Calculated properties

compound; space group; theory; remark; result
SnKAs; P63mc; r2SCAN+rVV10 with independent particles and r2SCAN+rVV10's gap, where absorption reaches 1 per μm; by direct transitions alone, 0.41 eV above the indirect gap; optical absorption edge taken at α = 1 μm⁻¹ 1.16 eV
AgAuBr2; C2/m; vdW-DF-cx; -; "theoretical density 7.18 g cm⁻³; energy relative to competing phases 67 meV atom⁻¹"
BeMoB; Cmcm; r²SCAN; -; atomic volume 10.2 Å3/atom
Cd2NiSr; Cmcm; r²SCAN; -; enthalpy of formation -0.19 eV/atom
BiHgSrH; P3m1; r²SCAN; -; "theoretical density 8.19 g cm⁻³; cohesive energy 2.19 eV/atom; electronic DOS g(EF) 0.002 per eV per atom"
Rb4HCl2; R-3m; r2SCAN+rVV10; -; "theoretical density 2.49 g cm⁻³; energy relative to competing phases 35 meV atom⁻¹; cohesive energy 2.52 eV/atom; electronic DOS g(EF) 0.12 per eV per atom"
Ga9Ni8; P-3m1; r²SCAN; -; "theoretical density 8.62 g cm⁻³; cohesive energy 4.06 eV/atom; electronic DOS g(EF) 0.385 per eV per atom"
chalcopyrite CaGeN2; -; r²SCAN; -; "effective hole mass mh* along the direction of largest mass 1.98 mₑ; energy separation between the highest and second-highest valence bands at the VBM k-point 0.71 eV; smallest splitting between the lowest and next conduction bands near the conduction band minimum 1.14 eV; closest approach in energy of the top valence band to the next lower band around the VBM 0.61 eV"